With HSE06, we obtain for substitutional K on the Zn site in ZnO (charge 0, spin 1/2, about Cs symmetry, nucleus: K with 5 O at 2.39 to 3.16 Å, part of the defect, 2.39 Å from the atom with the most spin) (remark: the isotropic part lacks core polarization) an isotropic ³⁹K hyperfine coupling a of 5.71 MHz and an anisotropic ³⁹K hyperfine constant b (A∥ = a + 2b) of 4.35 MHz.
Calculations on a pair made of substitutional Sr on the Hf site and substitutional C on the O site in o-HfO$_{2}$ [Pca2$_{1}$, #29] (charge +1, at a 3-fold site of O, C1 symmetry, local vibrational mode: the 2nd highest of 2, an asymmetric O-C-O stretch) with r²SCAN yield a kinetic energy distribution (KED) fraction for the C atom in the defect of 0.65, a normalized kinetic energy distribution (KED) weight in the mode for a neighboring O atom 1.42 Å away from the defect's C of 0.25 and a normalized kinetic energy distribution (KED) weight in the mode for a neighboring O atom 1.39 Å away from the defect's C of 0.06.
With HSE06, we obtain for an O vacancy (charge +1; the missing O was bonded to 3 In and 1 Zn; nearest metals In at 2.2 Å, In at 2.2 Å, Zn at 2.7 Å, In at 2.8 Å and Zn at 3.7 Å) in a-InGaZnO (In:Ga:Zn = 10:1:1) (remark: not checked against measurements; a learned potential made the glass) an energy relative to the average of the two neighboring charge states (positive if this form is never stable) of 1.34 eV.
With PBEsol, we obtain for polar o-Hf$_{0.5}$Zr$_{0.5}$O$_{2}$ with 6.25% of the cations replaced by Ca and 3.12% of the O sites left vacant as compensation (ε$_{xx}$ = ε$_{yy}$ = 0% referred to the polar phase's (111) plane, this phase's own lowest-energy orientation, one SQS realization, Hf$_{15}$Zr$_{15}$Ca$_{2}$O$_{62}$) (remark: not checked against measurements) a pseudocubic short-axis length of 5.042 angstrom, an intermediate axis length of the pseudocubic unit cell of 5.101 angstrom and a long-axis lattice parameter of the pseudocubic cell of 5.243 angstrom.
With RPBE//rev-vdW-DF2, we obtain for adsorbed C$_{2}$H$_{4}$ on Ir(211) with preadsorbed CO at 4.4 per nm² (simulation cell of 1.82 nm² in the surface plane) (remark: the same calculation in rev-vdW-DF2 missed its lab check on clean surfaces; the clean surface's cell may differ in width) an adsorption energy relative to that on the clean surface (positive = destabilized) of 0.43 eV.
Calculations on a pair made of substitutional Zn on the Al site and substitutional Y on the Al site in AlN (charge 0, spin 1/2, about Cs symmetry, nucleus: Zn with 4 N at 1.97 to 2.07 Å, part of the defect, 2.07 Å from the atom with the most spin) with DD-PBE0 on HSE06 geometries yield a C$_{Q}$(⁶⁷Zn) of 31.8 MHz and a local spin population from Voronoi analysis of 0.033 electrons.
Calculations on a surface O atom (bonded to 3 Cu, and to Hf of the adsorbate; 0.1 Å above the adsorbate-free surface's top heavy atom) beside reacted Hf(MeCp)2Me(OMe) (split into C13H17HfO (on O) and CH3 (on Cu)) on bare Cu2O(111) (coverage 0.81 per nm²) with r²SCAN+rVV10 (remark: another termination may be more stable; the surface is metastable, as it has a lower form; includes a rearrangement of the slab; other products may be lower) yield a shortest O–Cu bond length of 1.87 angstrom, a maximum bond distance r$_{max}$(O–Cu) of 1.93 angstrom and a bond length between surface O and adsorbate Hf of 2.09 angstrom.
With HSE06 on r²SCAN geometries, we obtain for 3C-SiC (F-43m) with Mg on 6.25% of the C sites (3.0×10²¹ cm⁻³) (periodic array of neutral dopants, at the undoped r2SCAN lattice, site symmetry 3m, no spin-orbit coupling) (remark: not checked against measurements; another form is close in energy, and other methods may prefer it) a calculated average in-gap impurity band energy relative to the VBM of 1.65 eV, a calculated E$_{min}$ − E$_{VBM}$ for the impurity band in the gap of 1.36 eV, a calculated E$_{top}$ − E$_{VBM}$ for the impurity band in the gap of 1.98 eV, an in-gap impurity band (IB) occupancy of 100 %, a proportion of the impurity-induced gap states residing on magnesium of 4 % and a contribution from the neighbours of Mg to the impurity band in the band gap of 41 %.
Calculations on an O atom (bonded to 1 Ga and 2 Zn; 3.27 Å from the defect) at an O vacancy holding one H (charge -1; as H on metal; the missing O was bonded to 1 Ga and 2 Zn; nearest metals Zn at 1.4 Å, Ga at 1.6 Å, Zn at 2.3 Å, Zn at 3.2 Å and Zn at 3.3 Å) in amorphous oxide of Ga and Zn in the atomic ratio 1:2 with r²SCAN (remark: not checked against measurements; a learned potential made the glass; metals trap two of the electrons, and in HSE06 such forms are almost never as stable as charge +1; without the cell's charged background, about 0.2 eV higher per unit of positive charge; with the core hole its sign may differ) yield an initial-state O 1s core-level shift (CLS) from the mean O binding energy in the defect-free film of -0.87 eV and a change in the atom's initial-state O 1s binding energy on introducing the defect of -0.27 eV.
Calculations on Be interstitial in a-Ta$_{4}$N$_{5}$ (initially placed in the largest voids and relaxed, averaged over sites) with RPBE on r²SCAN geometries (remark: the same calculation in r2SCAN missed its lab check; a learned potential made the glass; an estimate, as the glass settled further at some sites; single hops understate the barrier to diffusion) yield a saddle-point solution energy of the lowest-barrier hop vs. bulk Be of 0.79 eV.
Calculations on an F atom (bonded to 2 W of the surface; one of 2 alike) of reacted CF3 (split into CF (on W) and 2 × F (on W)) on uncovered (110) face of tungsten (adsorbed at an areal density of 0.88/nm²) with PBEsol ΔSCF on r²SCAN+rVV10 geometries (remark: its lab check passed, but had no case like this; other products may be lower) yield a F 1s core-level binding energy relative to E$_{F}$ (calibrated against one experimental peak) of 684.56 eV.
With HSE06, we obtain for a pair made of an interstitial Na atom and substitutional B on the Si site in α-quartz SiO$_{2}$ [P3$_{2}$21, #154] (charge -1, spin 1/2, about C1 symmetry, nucleus: O with 2 Si at 1.60 to 1.72 Å and 1 Na at 2.16 Å, 1.72 Å from the atom with the most spin) (remark: this charge is never the stable one) an oxygen-17 hyperfine interaction tensor eigenvalue closest to zero of -16.6 MHz, an intermediate-magnitude principal value of the ¹⁷O hyperfine tensor of -16.8 MHz, a largest-magnitude principal value of the ¹⁷O hyperfine tensor of -20.3 MHz and an A$_{iso}$^core(¹⁷O) of 0.36 MHz.
With r²SCAN, we obtain for aluminum on the gallium site with added fluorine near the interface of a-Al$_{2}$O$_{3}$ on a-InGaZnO$_{4}$ (6.3 Å from interface 1 on the amorphous InGaZnO$_{4}$ side) (remark: one site in one model; not checked against measurements) a binding energy relative to interstitial F 6.3 Å into amorphous InGaZnO$_{4}$, bound positive, Fermi level at the amorphous InGaZnO$_{4}$ valence band edge of -0.57 eV.
Calculations on the recoil ejection of O from the surface of Ru(0001), with a quarter layer of O in hcp hollows (2×2) (O recoil of 13.49 eV, one trajectory, polar 50° from the outward normal, azimuth random among open directions, O outermost with 3 bonds to surface Ru atoms, 1.01 nm² cell, 0 K) with r²SCAN molecular dynamics yield a max. O restoring force of 4.36 eV/Å, an outward normal displacement of O at peak force of 0.87 angstrom, an ejection angle from the surface normal as the O clears the surface of 76 deg, a lateral kinetic energy of the O atom as it clears the surface of 7.07 eV, an E$_{k}$(slab) when the O gets clear of the surface of 0.16 eV and a maximum displacement magnitude among slab atoms when the O recoil has just cleared the surface of 0.14 angstrom.
Calculations on the recoil ejection of Ga from the surface of GaAs(100)-(2×2), ending in As-S pairs (kick along the outward normal to the Ga atom, which has 3 Ga-As and 1 Ga-S bonds to the surface and lies 1.50 Å below the highest atom, 1.28 nm² cell at 0 K, one trajectory after a recoil of 9.38 eV) with r²SCAN molecular dynamics yield an E$_{⊥}$(Ga) at t = 224.17 fs of 1.16 eV.
Calculations on an interstitial Zn atom in Mo$_{2}$C [Pbcn, #60] with RPBE on r²SCAN geometries (remark: not checked against measurements) yield a solution energy of Zn relative to bulk Zn of 4.48 eV.